Y8Al16PN23 [Pm] was studied in r2SCANh, where its enthalpy of formation equals -1.61 eV/atom.
Within DFT-PBEsol, MgZr6N8 [Fm-3m] is found to have an enthalpy of formation of -1.65 eV/atom.
NpMo6S8 [R-3] was studied in DFT-r2SCAN, where its enthalpy of formation equals -1.05 eV/atom.
ordered Ga0.5Al1.5O3 [P-1] was studied in DFT-HSE06, where its enthalpy of formation equals -2.84 eV/atom.
Within r2SCAN+rVV10, Hg2Al4GeSiAs8 [C2] is found to have an enthalpy of formation of -0.30 eV/atom.
Within DFT-r2SCAN, GaB26As27 [F-43m] is found to have an enthalpy of formation of -0.08 eV/atom.
AlRhF6 [R32] was studied in DFT-r2SCAN, where its enthalpy of formation equals -2.81 eV/atom.
Al32AsP31 [P-43m] was studied in DFT-r2SCAN, where its enthalpy of formation equals -0.74 eV/atom.
Within DFT-r2SCAN, SeS3 [P21] is found to have an enthalpy of formation of 0.04 eV/atom.
MnGa4Al [I4/mcm] was studied in DFT-r2SCAN, where its enthalpy of formation equals -0.04 eV/atom.
In the lab, LiBO2 (P21/c) shows a formation enthalpy of -1019.2 kJ/mol (298.15 K). tetragonal lithium metaborate was studied in DFT-r2SCAN, where its enthalpy of formation equals -2.56 eV/atom.
In the lab, Sb2O5 (C2/c) shows a formation enthalpy of -971.9 kJ/mol (298 K). antimony pentoxide [C2221] was studied in DFT-HSE06, where its enthalpy of formation equals -1.24 eV/atom.
Pd2CuB [Cmcm] was studied in DFT-r2SCAN, where its enthalpy of formation equals -0.15 eV/atom.
Cu5Al5SiO12 [Pm] was studied in r2SCAN+U+rVV10, where its enthalpy of formation equals -2.42 eV/atom.
Within DFT-r2SCAN, Bi3CrGeVO12 [P21/m] is found to have an enthalpy of formation of -1.78 eV/atom.
ScTiN2 [Fd-3m] was studied in DFT-r2SCAN, where its enthalpy of formation equals -2.07 eV/atom.